{"compound": "FeBAs", "space_group": "Cmcm, no. 63", "method": "r2SCAN", "volume per atom [Å^3/atom]": 12.7}
{"compound": "SrLaGa3O7", "space_group": "Cmm2, no. 35", "method": "r2SCAN", "volume per atom [Å^3/atom]": 14.4}